Computed values

Calculations on hexagonal YPdSn (space group P-62m) with r²SCAN yield a lowest energy change on exchanging the positions of two dissimilar atoms of 1.42 eV.